First-principles data

ZrS3 (P21/m), Fe substituting for S (site 1 of 3), 8.33% Fe by DFT (r2SCAN) → M_tot per cell 2 Bohr magnetons, max. atomic spin moment ms 2.578 Bohr magnetons
LiBeAs (P63mc), neutral As vacancy, 72-atom cell by TASK → M_tot per cell 0.996 Bohr magnetons, max. atomic spin moment ms 0.232 Bohr magnetons
trigonal Ge3 O9 Ti1 Zr2 (P3), gallium-on-germanium substitution (Ga_Ge) (site 2 of 3), 1/9 substitution by DFT (LDA) → M_tot per cell 1 Bohr magnetons, max. atomic spin moment ms 0.371 Bohr magnetons
SrMnTeO6 (P312), neutral Kr interstitial, 27-atom cell by DFT (PBEsol) → M_tot per cell 9 Bohr magnetons, max. atomic spin moment ms 2.514 Bohr magnetons
TiMn2S6 (P-3m1), neutral Ti-on-Mn antisite, 36-atom cell by DFT (r2SCAN) → M_tot per cell 21 Bohr magnetons, max. atomic spin moment ms 3.134 Bohr magnetons
trigonal Ba3 O9 Ti2 Zr1 (P3̄m1), neutral zirconium-on-barium antisite (Zr_Ba) (site 2 of 2), periodic cell with 30 atoms by r2SCAN+rVV10 (remark: doubtful: the moment doesn't fit the electron count, so bands are partly filled on this k-mesh) → M_tot per cell 1.824 Bohr magnetons, max. atomic spin moment ms 0.902 Bohr magnetons
LiBaOH (P4/nmm), neutral Ba vacancy, 32-atom cell by DFT (PBEsol) (remark: doubtful: the moment doesn't fit the electron count, so bands are partly filled on this k-mesh) → M_tot per cell 1.414 Bohr magnetons, max. atomic spin moment ms 0.170 Bohr magnetons
orthorhombic perovskite SrZrO₃ (Pnma), phosphorus-on-oxygen substitution (P_O) (site 2 of 2), P doping level: 8.33% by BEEF-vdW → M_tot per cell 1 Bohr magnetons, max. atomic spin moment ms 0.342 Bohr magnetons
orthorhombic As2 Cs1 K1 P1 (Fmmm), sulfur-on-arsenic substitution (S_As), 1/12 substitution by DFT (LDA) (remark: doubtful: the moment doesn't fit the electron count, so bands are partly filled on this k-mesh) → M_tot per cell 0.521 Bohr magnetons, max. atomic spin moment ms 0.097 Bohr magnetons
Ba₂YCu₄O₈ (Y124), cobalt-on-copper substitution (Co_Cu) (site 1 of 2), Co doping level: 25% by hybrid DFT (HSE06) (remark: doubtful) → M_tot per cell 2.276 Bohr magnetons, max. atomic spin moment ms 2.163 Bohr magnetons
β-CaB₂H₈ (P4₂/m), germanium-on-boron substitution (Ge_B), 1/8 substitution by r2SCAN-L → M_tot per cell 1 Bohr magnetons, max. atomic spin moment ms 0.115 Bohr magnetons
tetragonal Cl1 Eu1 H1 (P4/nmm), lanthanum-on-europium substitution (La_Eu), 1/8 substitution by BEEF-vdW (remark: doubtful) → M_tot per cell 49.48 Bohr magnetons, max. atomic spin moment ms 6.674 Bohr magnetons
monoclinic Ca1 Se4 Y2 (P2/m), neutral selenium vacancy (V_Se) (5-fold site), periodic cell with 28 atoms by DFT (PBEsol) (remark: doubtful) → M_tot per cell 0.336 Bohr magnetons, max. atomic spin moment ms 0.024 Bohr magnetons
monoclinic Al2 Cl8 V1 (C2/c), neutral aluminum vacancy (Vac_Al), periodic cell with 44 atoms by rVV10 → M_tot per cell 9 Bohr magnetons, max. atomic spin moment ms 2.376 Bohr magnetons
γ-Mg₂GeO₄, carbon-on-oxygen substitution (C_O), 1/32 substitution by DFT (PBEsol) → M_tot per cell 2 Bohr magnetons
orthorhombic Al2 Cu5 V1 (Pmmm), neutral copper-on-vanadium antisite (Cu_V), periodic cell with 32 atoms by r2SCAN+rVV10 (remark: doubtful) → M_tot per cell 1.974 Bohr magnetons